Formula	Theory	Remark	Reaction energy (each species adsorbed separately) [eV]
bond scission of adsorbed CH3NHC that gives CH3NC* and H* on copper (111)	optB88-vdW//rev-vdW-DF2	not checked against measurements	-0.03